Calculated properties

According to HISS, HgMn3Se3Te [No. 156] (AFM stacking of FM (11-20) layers) has a theoretical electronic band gap of 1.55 eV.
At the HSE level, ScZrTaO6 [No. 163] shows an effective mass of electrons of 1.28 m0.
At the GGA-PBEsol level, TiMo5Al2 [No. 115] shows a mean density of states in a window of roughly ±0.2 eV centred on E_F of 0.548 states/eV per atom, a G_H of 115.3 GPa, a VRH Young's modulus of 294.2 GPa, a second-order elastic constant C11 of 424.9 GPa, a second-order elastic constant C12 of 118.8 GPa and a second-order elastic constant C13 of 120.5 GPa.
At the SevenNet-0 (machine-learned potential) level, TiNi2Pd [P4/mmm] (remark: doubtful: it relaxed to a cell whose proportions differ from the given one's by over 8%) shows a second-order elastic constant C44 of 76.15 GPa, a VRH Poisson's ratio of 0.353, an aggregate compressional wave velocity V_P of 5.398 km s⁻¹, a transverse sound velocity v_t of the polycrystalline aggregate of 2.576 km s⁻¹ and a Debye temperature from elastic constants of 368.2 K.
At the r²SCAN level, Ta2W3N5 [Amm2] (at 10 GPa) shows a mean atomic volume of 10.2 Å³ per atom.
According to r²SCAN, Li2Ba2BiSb [Imma] (+2% biaxial strain in the (001) plane) has a theoretical min. direct gap of 0.676 eV.
At the r²SCAN level, Co2ZrSi2 [No. 139] (uniaxial strain ∥ [100]: -2%) shows a mean density of states in a window of roughly ±0.2 eV centred on E_F of 0.424 states/eV per atom, an E_strain of 4.640 meV per atom and a uniaxial normal stress (compression negative) of -5.613 GPa.
At the LDA level, RbAuF6 [No. 166] shows a directional harmonic mean hole mass ⟨1/m_h*⟩⁻¹ of 4.135 m0.
According to GLLB-SC, SbH4Br [No. 129] has an effective mass of electrons of 0.64 m0.
According to SevenNet-l3i5 (machine-learned potential), trirutile-type MgBi2O6 (uniaxial strain ∥ [110]: -1.5%) has a mean atomic volume of 13.3 Å³ per atom.
According to PET-MAD-S 1.6 (machine-learned potential), Nb4Pt2In5 [No. 10] has a minimum optical phonon frequency ω_min at the Γ point (imaginary modes negative) of 60.53 cm^-1.
At the HSE level, CsSbTe2 [No. 160] (+1.2% shear, axes [0001] and [11-20]) shows a theoretical electronic band gap of 1.09 eV.
At the GGA-PBEsol level, Pb2Te3 [No. 1] shows a formation enthalpy of -0.22 eV atom⁻¹.
At the MACE-MPA-0 (machine-learned potential) level, Mn2IrO4 [Cmmm] (remark: doubtful: it relaxed to a cell whose proportions differ from the given one's by over 8%) shows a mean atomic volume of 12.8 Å³ per atom.
At the GGA-PBEsol level, W2Ru2Cu3Ni [No. 69] shows a mean density of states in a window of roughly ±0.4 eV centred on E_F of 0.753 states/eV per atom.
According to r²SCAN, AuPTe [No. 8] (uniaxial ε_[010] = +2.4%, ε_⊥ = 0) (remark: doubtful: it relaxed to a cell whose proportions differ from the given one's by over 8%) has a mean density of states in a window of roughly ±0.2 eV centred on E_F of 0.234 states/eV per atom, a Fermi-surface average of v_F of 6.385 10⁵ m/s, an E_strain of 5.574 meV per atom and a uniaxial normal stress (compression negative) of 3.068 GPa.
According to r²SCAN, Pt2GaS3 [No. 8] has a formation enthalpy of -0.43 eV atom⁻¹.
According to TM, FeCo9Pt2 [P3m1] (+2% biaxial strain in the (11-20) plane) has a total magnetic moment per atom of 1.58 Bohr magnetons per atom.
According to vdW-DF2, V6Cu3Ag [No. 38] has a theoretical electronic band gap of 0.00 eV.
At the r2SCAN+D3(BJ) level, C2H9N4O4Sb [No. 9] shows a formation enthalpy of -0.66 eV atom⁻¹.
At the GGA-PBEsol level, Sr2Mg2ZnAu3Al4 [Cm] (on the lattice of Sr2Mg2ZnAu3Ga4) shows a theoretical electronic band gap of 0.00 eV.
At the SevenNet-0 (machine-learned potential) level, Y2Pt4ZnAl3 [No. 115] shows a bulk modulus B of 125 GPa.
At the LDA level, hexagonal WO3 [P6/mmm] (+2% biaxial strain in the (11-20) plane, other dimensions held) (remark: doubtful) shows a directional harmonic mean hole mass ⟨1/m_h*⟩⁻¹ of 1.771 m0.
At the r2SCAN+rVV10 level, PtSnMoS6 [No. 156] (lattice fixed to that of PtSnMoSe6) shows a mean density of states in a window of roughly ±0.2 eV centred on E_F of 0.309 states/eV per atom.
According to r2SCAN+SOC, In4BiSe3 [No. 139] (remark: doubtful: it includes the strain energy of another functional's geometry) has a formation enthalpy of -0.42 eV atom⁻¹.
At the r2SCAN+SOC level, MoMg6 [No. 225] shows a theoretical electronic band gap of 0.00 eV.
According to PET-OMat-S (machine-learned potential), CoPdCu4Zn6 [No. 139] has a formation enthalpy of -0.13 eV atom⁻¹.
According to HSE, La4NbAs2Te [No. 10] (remark: doubtful: the run may have ended in a false, metastable or unconverged electronic or spin state) has a minimum optical phonon frequency ω_min at the Γ point (imaginary modes negative) of -88.15 cm^-1.
According to GGA-PBEsol, SrPdBr6 [No. 148] (uniaxial strain ∥ [1-100]: +1%) has a mean atomic volume of 29.3 Å³ per atom.
According to GGA-PBEsol, Au2GaSn2 [No. 36] (uniaxial strain ∥ [010]: +2.4%) has a mean atomic volume of 23.7 Å³ per atom.
At the r²SCAN level, Ca2ScRuO6 [No. 12] shows a mean atomic volume of 12.0 Å³ per atom.
At the HSE level, Rb2TlTb3S6 [C2/m] (at 1 GPa) shows a total magnetic moment per atom of 1.50 Bohr magnetons per atom.